DFT results

TaNb5N6 (space group Pmm2), -2% uniaxial strain along [100]
functional: PBEsol
calculated band gap Eg: 0.00 eV

gallium selenide, 2D sheet
functional: PBEsol
average two-dimensional elastic modulus E2D: 70.98 N/m

rhombohedral Al8Co3KO17 (space group R3m, #160)
functional: PBE+U
magnetic moment per atom: 0.00 μ_B/atom

ReO3-type tungsten trioxide, (110) in-plane biaxial strain of +0.8%
functional: WC
energy difference ΔE with respect to the unstrained lattice: 2.478 meV atom⁻¹
mean in-plane stress (negative in compression): 3.599 GPa

t-zirconia, (001) in-plane biaxial strain of -1.5%
functional: HSE06
calculated minimum direct energy gap: 5.884 eV
measured: ZrO2 (tetragonal, P42/nmc): smallest direct gap = 5.87 eV (film, nanostructure, 5 nm layers in Al2O3 nanolaminate, Al2O3 absorption subtracted, optical transmission and reflection)

6H-silicon carbide, input structure in space group P63mc
functional: WC
calculated minimum direct energy gap: 3.051 eV
measured: SiC (3C, F-43m): smallest direct gap = 6.0 eV (298 K)

monoclinic CoPt3GeSi3 (space group Pm, #6), pressure: 5 GPa
functional: PET-OMat-S (machine-learned potential)
average volume per atom: 14.3 Å^3/atom

cubic Ni4WTi (space group F-43m, #216)
functional: PET-OMat-S (machine-learned potential)
enthalpy of formation: -0.13 eV atom⁻¹

galena (PbS) (space group Fm-3m)
functional: PBEsol
density: 7.728 g/cm^3
mean NN distance: 2.951 Å
lattice constant a: 5.902 Å
mean distance between the lead site and the 6 closest atoms: 2.951 Å
measured: density = 7.61 g/cm³ (cubic), a = 5.936 Å (galena)

In2SeS (space group R3m), at 6 GPa
functional: PET-OMAD-S+D3(BJ) (machine-learned potential)
remark: without LO-TO splitting
highest-frequency Γ mode without LO–TO splitting: 301 cm^-1

orthorhombic barium orthostannate (space group Pnma, #62)
functional: PBE
remark: doubtful: it includes the strain energy of another functional's geometry
enthalpy of formation: -2.21 eV atom⁻¹

Sn2ZrGeO8 (space group Pmm2)
functional: PBE
density: 6.368 g/cm^3
lattice parameter b: 3.661 Å
c: 11.12 Å